[HSE06 on r²SCAN geometries] amorphous indium-gallium oxide (1:5 In:Ga), Ga atom (bonded to 6 O; 2.53 Å from the defect) at interstitial H (charge +1; as a hydroxyl; nearest metals Ga at 2.3 Å, In at 2.4 Å, Ga at 2.5 Å, In at 2.7 Å and Ga at 2.8 Å) (remark: such values missed their lab check; a learned potential made the glass): quadrupole coupling C_Q of ⁷¹Ga = 13.8 MHz